| formula | space group | case | method | result |
|---|---|---|---|---|
| AlBGa2P4 | Amm2, #38 | -3% uniaxial strain along [010] | HLE16 | theoretical direct band gap 1.443 eV |
| W4NbC5 | Amm2 | - | PET-OMAD-S (machine-learned potential) | Voigt–Reuss–Hill shear modulus 224.8 GPa; VRH Young's modulus 553.2 GPa; ν_VRH 0.230; longitudinal sound speed in the polycrystalline material 6.756 km s⁻¹; S-wave velocity of the polycrystalline material 3.998 km s⁻¹; Debye temperature ΘD from the average sound velocity 602.3 K |